Calculated properties

compound & symmetry & system & method & remark & result & observed \\
\hline
Cs$_2$PtH$_2$ & I4/mmm, tetragonal & - & r²SCAN & - & effective mass of electrons 0.41 m_e & - \\
SrCuAlN & P4/nmm, tetragonal & - & PET-MAD-S 1.6 (machine-learned potential) & - & polycrystalline shear modulus in the Voigt-Reuss-Hill approximation 35.83 GPa; Hill-averaged Young's modulus 93.63 GPa; elastic modulus C$_{11}$ 113.1 GPa; elastic modulus C$_{12}$ 54.32 GPa; elastic modulus C$_{13}$ 64.43 GPa; elastic modulus C$_{33}$ 142.2 GPa & - \\
CoPdPt$_6$Si$_2$Ge$_2$ & Pm, monoclinic & superlattice with 1/1 periodicity & HSE06 & - & mean density of states in a window of roughly ±0.4 eV centred on E$_F$ 0.203 states/eV per atom & - \\
ZnO & - & - & rigid-ion Morse (force field) & - & bulk modulus K 151 GPa & bulk modulus 142.6 GPa (wurtzite) \\
wurtzite GaAs & P6$_3$mc, hexagonal & - & r²SCAN & - & polycrystalline shear modulus in the Voigt-Reuss-Hill approximation 46.82 GPa; Hill-averaged Young's modulus 115.5 GPa; elastic modulus C$_{11}$ 140.3 GPa; elastic modulus C$_{12}$ 45.27 GPa; elastic modulus C$_{13}$ 27.99 GPa; elastic modulus C$_{33}$ 166.8 GPa & GaAs (F-43m): shear modulus 46.6 GPa, Young's modulus 116 GPa \\
ScAlTe2 & P-3m1 & 4 + 4 superlattice & mBEEF & - & mean density of states in a window of roughly ±0.4 eV centred on E$_F$ 0.482 states/eV per atom & - \\
1T-VTe$_2$ & P$\bar{3}$m1, trigonal & - & PBEsol+DMFT & - & long-time d-shell moment in the paramagnet (maximum over sites) 1.092 μ_B; maximum instantaneous local moment of a d shell 2.158 μ_B; ratio of the quasiparticle effective mass to the band mass 2.056 & - \\
HfTiZnN & P2/m & 1 + 1 superlattice & MS0 & doubtful: it includes the strain energy of another functional's geometry & E$_f$ -1.01 eV atom⁻¹ & - \\